Calculated properties

Compound & Symmetry & Case & Functional & Remark & Result \\
\hline
monoclinic hafnia & P21/c, no. 14 & V_O-Ca_Hf, charge +1, spin 1/2, on the O site with 3 Hf at a mean 2.08 Å, about C1 symmetry, nucleus: Hf with 7 O at 2.04 to 2.23 Å, 2.23 Å from the atom with the most spin & DD-PBE0 on HSE06 geometries & this charge is never the stable one; the isotropic part lacks core polarization & isotropic ¹⁷⁷Hf hyperfine coupling a -17.1 MHz; axial ¹⁷⁷Hf hyperfine coupling b (A∥ = a + 2b) -0.58 MHz \\
N2O adsorbed on Ru(0001) precovered with 2.9 PF3 per nm² & - & 1.02 nm² cell & optB88-vdW//rev-vdW-DF2 & the same calculation in rev-vdW-DF2 missed its lab check on clean surfaces & adsorption energy (negative if bound) -1.17 eV \\
HfF4 (100) surface & - & ligand transfer F* + Sn(acac)2 → acac* + SnF(acac), which hands acac to a top Hf atom (originally bonded to 6 F), 1.52 nm² cell & ωB97M-V//r2SCAN+rVV10 & r2SCAN+rVV10 missed its lab check on barriers; a lower path may exist; no saddle was found & activation barrier (from the adsorbed state) 0.70 eV \\
reaction OH* → H* + O* on Ni-terminated δ-Ni2Si(100) (axes b < a < c) precovered with 13.4 Si per nm² & - & 1.05 nm² cell & optB88-vdW//rev-vdW-DF2 & the same calculation in rev-vdW-DF2 missed its lab check on clean surfaces' barriers; the barrier may be too high, as the path starts above the reactants' lowest state & energy of the transition state less that on the clean surface, both relative to the gas -1.08 eV \\
reaction Si2Cl6* → 2 SiCl3* on Si-terminated tetragonal MoSi2(112) precovered with 2.4 (CH3)3CN per nm² & - & 1.65 nm² cell & optB88-vdW//rev-vdW-DF2 & the same calculation in rev-vdW-DF2 missed its lab check on clean surfaces' barriers; the clean surface's value is doubtful; only an estimate, as no saddle converged; the clean surface's cell may differ in width; it binds differently on the clean surface & energy of the transition state less that on the clean surface, both relative to the gas 0.87 eV \\
clean Ni(111) & - & ordered monolayer of the phosphonic acid C11H23O3P (R-PO(OH)2 → RPO3H* + ½ H2, R = undec-10-enyl), 4.81 molecules per nm², 1 per cell & optB88-vdW on rev-vdW-DF2 geometries & this kind of calculation missed its lab check; such changes were mostly too negative; noisy by about 0.05 eV & change in work function on coating -0.89 eV \\
Si(100)-p(2×2) + 5.1 HBr/nm², adsorbed on the bare buckled-dimer surface & - & removal of one surface atom as SiBr2(g), 1.18 nm² cell & rev-vdW-DF2//r2SCAN+rVV10 & not checked against measurements; a rebuilt layer, which a real surface needn't reach; an upper bound & removal energy (at the easiest site found, with any ligands taken from the surface) 1.72 eV \\
reconstructed amorphous Si3N4 with NH2 and NH, plus 5.2 HF per nm² & - & recoil ejection of SiF(NH2)2 from the surface, kick along the outward normal to the group SiF(NH2)2 as a whole, which has 1 Si-N bond to the surface and whose Si lies 1.87 Å below the highest atom, 1.16 nm² cell at 0 K & PBEsol on r2SCAN geometries & not checked against measurements; a learned potential made the glass & frozen-atom removal energy (to take neutral SiF(NH2)2 far away with every atom frozen) 5.67 eV \\
TiTaN2 & I41/amd, no. 141 & vacancy-assisted diffusion of substitutional germanium on nitrogen sites, an ordered alloy & PBEsol on r2SCAN geometries & not checked against measurements; activation energies built on it missed their lab check & migration barrier (within the (001) plane) 2.81 eV; upper bound on the migration barrier (in all three dimensions) 2.81 eV; top of the highest hop in which the guest moves (above the lowest guest-vacancy pair) 3.00 eV \\
SiH3CH3* → CH3* + SiH3* on C54-TiSi2(111) (Si-terminated) with 3.7 N(CH3)2/nm² preadsorbed & - & 1.36 nm² cell & RPBE//rev-vdW-DF2 & not checked against measurements & reaction energy (each species adsorbed separately) 1.17 eV \\
reaction H2* → 2 H* on Al-terminated θ-CuAl2(001) precovered with 21.9 H per nm² & - & 1.46 nm² cell & optB88-vdW//rev-vdW-DF2 & not checked against measurements; a stray imaginary mode, so a lower structure may lie near; the surface itself rearranges & reaction energy (each species adsorbed separately) 0.67 eV \\
dissociation step O2(a) → 2 O(a) over Rh(211) with a Cp ligand density of 1.7 nm⁻² & - & 1.78 nm² cell & RPBE//rev-vdW-DF2 & the search may have missed a lower arrangement of the layer; any barrier to entering the layer is left out & energy of the transition state relative to the gas-phase reactant -1.55 eV \\
amorphous SiO2 surface carrying 4.1 × 10¹⁴ OH/cm² & - & band of the C-H stretch of CH bonded to two C and Ru (4 modes per cell) at the reacting site before the step O-H* + O-Ru(EtCp)* → (O)2Ru* + EtCpH (earlier: Ru(EtCp)(dmpd) binds at O-H and loses dmpd as Hdmpd; dmpd = 2,4-dimethylpentadienyl), 1.5 nm² cell & GGA-PBEsol & not checked against measurements; one small patch, and a learned potential made the glass & infrared intensity (per cell, field normal to the surface) 3.8 km/mol \\
wurtzite gallium(III) nitride & P63mc, no. 186 & Mn_Ga-B_Ga, charge 0, C1 symmetry, local vibrational mode: the 8th highest of 9, in a phonon gap & r²SCAN & its lab check passed, but had no case like this & isotope shift of the harmonic wavenumber (¹⁰B in place of ¹¹B at the defect's B) 3.0 cm-1; isotope shift of the harmonic wavenumber (¹⁵N in place of ¹⁴N at an N 1.62 Å from the defect's B) -4.3 cm-1 \\
C dangling bond (backed by three Si) with added H near the interface of nitrided SiO2 on 4H-SiC(11-20) & - & 0.8 Å into the 4H-SiC from interface 1 & HSE & one site in one model; a lower structure may be missing; this method missed its lab check & binding energy (positive if bound) relative to a free H atom (charge 0 before and after) 4.50 eV; binding energy (positive if bound) relative to a free H atom (Fermi level at the VBM of 4H-SiC) 4.50 eV; binding energy (positive if bound) relative to a free H atom (Fermi level at mid-gap of 4H-SiC) 4.50 eV; binding energy (positive if bound) relative to a free H atom (Fermi level at the CBM of 4H-SiC) 2.98 eV \\
initially clean Al(110) surface with O at a coverage of 13.3 × 10¹⁴ cm⁻² & - & recoil ejection of O from the surface, kick along the outward normal to the O atom, which has 2 O-Al bonds to the surface and is outermost, 0.90 nm² cell at 0 K & r2SCAN molecular dynamics & this method missed its lab check on differences between elements' cohesive energies & threshold recoil energy 10.4 eV; ratio of the threshold recoil energy to the frozen-atom removal energy 1.16 \\
amorphous In-Zn mixed oxide with a molar In-to-Zn ratio of 5:1 & - & Zn atom (bonded to 5 O at 1.97 to 2.24 Å), defect-free, quenched sample 7 & r2SCAN with semicore states & such values missed their lab check; a learned potential made the glass & quadrupole coupling C_Q of ⁶⁷Zn -17.7 MHz \\
gaseous AlH2(OMe) & - & name: dihydrido(methoxo)aluminium & binary-encounter-Bethe (BEB) theory on Hartree-Fock orbitals with an ωB97M-V threshold & this method missed its lab check & peak total electron-impact ionization cross section 7.94 Å² \\
B-niobium(V) oxide & C2/c, no. 15 & Pt_Nb defect & r²SCAN & - & distance from the Pt atom to its nearest neighbour, O (charge -2) 1.97 Å; displacement of the Pt atom from the lattice site (charge -2) 0.22 Å; distance from the Pt atom to its nearest neighbour, O (charge -3) 1.96 Å; displacement of the Pt atom from the lattice site (charge -3) 0.18 Å \\
Pca2_1 HfO2:(Y,Ti) with 12.5% Y and 6.25% Ti on the cation sublattice and 3.12% charge-compensating V_O on the O sublattice & - & stress-free, one quasi-random Hf26Y4Ti2O62 cell, lowest unconstrained path found for polarization reversal in 32 formula units & LDA & not checked against measurements; the polar phase is strongly distorted & switching barrier 56.1 meV per formula unit \\
clean Mo(110) & - & band of the Co-C stretch of CH bonded to two C and Co (one mode per cell) at the reacting site after the step CoCp(CO)2 → Co(C5H5)(CO)* + CO*, 1.1 nm² cell & r2SCAN+rVV10 & not checked against measurements; the product may have lower forms & infrared intensity (per cell, field normal to the surface) 0.4 km/mol \\
monoclinic zirconium dioxide & - & S_O defect, charge +2, at a 3-fold site of O, C1 symmetry, atom: the defect's S, with 1 O and 3 Zr as neighbours & r²SCAN & - & single-atom (Einstein) wavenumber (stiffest axis, with all other atoms held) 467 cm-1; single-atom (Einstein) wavenumber (middle axis, with all other atoms held) 352 cm-1; single-atom (Einstein) wavenumber (softest axis, with all other atoms held) 282 cm-1 \\
transition state for protolytic elimination of HI from MoI4 + HN(CH3)2 to form Mo(N(CH3)2)I3 in the gas phase & - & triplet path & ωB97X-D3(BJ) & - & Mo-I distance (breaking bond) 4.28 Å; Mo-I Mayer bond order (breaking bond) 0.08; H-N distance (breaking bond) 1.36 Å; H-N Mayer bond order (breaking bond) 0.28; Mo-N distance (forming bond) 1.96 Å; Mo-N Mayer bond order (forming bond) 0.86 \\
second intermediate in the aqueous cleavage of the Ge-Ge bond of Ge(OGeH3)3-GeH3 (a cluster model of germanium under its native oxide) by HF2⁻ & - & 3 further explicit waters, etchant at 1 mol/L, associative path; at this point: with the bond broken and a new group on the center & ωB97M-V/SMD//B3LYP-D4 & - & intrinsic atomic orbital charge on the central Ge 1.79 e; intrinsic atomic orbital charge on the leaving Ge -0.39 e; Ge-F Wiberg bond order (new bond) 0.60 \\
gaseous Cr(CO)4(PH3) & - & name: tetracarbonyl(phosphine)chromium & binary-encounter-Bethe (BEB) theory on Hartree-Fock orbitals with an ωB97M-V threshold & not checked against measurements; its ionization threshold is unsure & electron-impact ionization rate coefficient (Maxwellian electrons, kT = 2 eV) 6e-16 m³/s; electron-impact ionization rate coefficient (Maxwellian electrons, kT = 3 eV) 3.6e-15 m³/s; electron-impact ionization rate coefficient (Maxwellian electrons, kT = 5 eV) 2.1e-14 m³/s; electron-impact ionization rate coefficient (Maxwellian electrons, kT = 10 eV) 1.1e-13 m³/s \\
gaseous MnCp(C2Me2)(CO) & - & name: (2-butyne)(carbonyl)(cyclopentadienyl)manganese & G0W0@ωB97X-D3(BJ)//ωB97X-D3(BJ) & not checked against measurements; a ground state's spin is unsure & binding energy of occupied level 19 (counted from the highest, with levels of like energy grouped) 14.6 eV; binding energy of occupied level 20 (counted from the highest, with levels of like energy grouped) 14.6 eV; binding energy of occupied level 21 (counted from the highest, with levels of like energy grouped) 14.8 eV; binding energy of occupied level 22 (counted from the highest, with levels of like energy grouped) 15.3 eV; binding energy of occupied level 23 (counted from the highest, with levels of like energy grouped) 16.2 eV; binding energy of occupied level 24 (counted from the highest, with levels of like energy grouped) 17.5 eV \\
clean Co(0001) & - & reaction WF6 → WF5* + F* (dissociative adsorption), 0.84 nm² cell & r2SCAN+rVV10 & this method missed its lab check on barriers; a higher saddle may lie on the way; the saddle covers only a later part of the step & activation barrier (from the start of the path) 0.10 eV; transition-state energy (relative to the separated reactants) -0.73 eV; overall barrier (largest rise from any state to a later one) 0.10 eV \\
homogeneous gas-phase protolytic reaction between In(CH3O)2(CH3) and CH3OH producing In(CH3O)3 and CH4 & - & - & PBE0-D3(BJ)//ωB97X-D3(BJ) & the same calculation in ωB97M-V missed its lab check on activation energies & activation enthalpy at 298 K (from separated reactants, singlet path) 67.1 kJ/mol \\
Ru at the Σ5 (210)/[001] symmetric tilt GB in body-centred cubic W & - & substituting for W 1.0 Å from the boundary plane, one solute atom per 0.90 nm² & r²SCAN & this method missed its lab check & segregation energy from a substitutional site in bulk W (negative if bound) -1.29 eV \\
SiH4* + F* → SiH3* + HF* on Si-terminated Mo5Si3(110) & - & - & rev-vdW-DF2 & this method missed its lab check; only an estimate, as no saddle converged & activation barrier from the separately adsorbed reactants 1.38 eV \\
rs-AlN with 25 cation% Zn and 8.33 cation% Mo & - & stress-free, one quasi-random Al32Zn12Mo4N48 cell & r2SCAN+rVV10 & not checked against measurements & lattice constant a 4.146 Å \\
bulk CaF2 & Fm-3m & etch reaction CaF2(s) + 2 HCOOH(g) → Ca(HCOO)2(g) + 2 HF(g) & RPBE//r2SCAN+rVV10 & only r2SCAN+rVV10 has a lab check's verdict & overall reaction energy per atom removed 2.63 eV \\